DFT results

Formula  Symmetry  Method  Energy relative to the Fmm2 order [meV/atom]
Ag3ZrSe4  Amm2  PET-OMat-S (machine-learned potential)  27.74